- HfW<sub>2</sub>MoN<sub>4</sub> [P-3m1]: PET-MAD-S 1.6 (machine-learned potential) V/N 10 Å³ per atom
- YAu<sub>4</sub>In [F-43m]: RPBE V/N 21 Å³ per atom
- LiZnAuSn [F-43m], at 3 GPa: DFT (LDA) V/N 16 Å³ per atom
- ordered Ge<sub>0.375</sub>Si<sub>0.625</sub> [Amm2]: Tersoff (force field) V/N 21 Å³ per atom
- VMoN2 [P-6m2]: DFT-PBEsol V/N 9 Å³ per atom
- LaPtBi [P-6m2], at 2 GPa: DFT-PBEsol V/N 25 Å³ per atom
- LaYLu<sub>2</sub>O<sub>6</sub> [Pm]: DFT (r2SCAN) V/N 14 Å³ per atom
- ordered Mg<sub>0.375</sub>Zn<sub>0.625</sub>O [Pm]: DFT (r2SCAN) V/N 12 Å³ per atom